When an O atom (bonded to 1 Ga and 2 Zn; 2.87 Å from the defect) at interstitial H (charge -1; as a hydroxyl; nearest metals Ga at 2.4 Å, In at 2.6 Å, Ga at 2.7 Å, Ga at 2.9 Å and Zn at 3.1 Å) in a-InGaZnO4 cooled at a rate of 3 × 10¹² K/s is calculated with LAK on r²SCAN geometries (remark: such values missed their lab check; a learned potential made the glass; metals trap two of the electrons, and in HSE06 such forms are almost never as stable as charge +1), the quadrupole coupling C_Q of ¹⁷O is 3.79 MHz.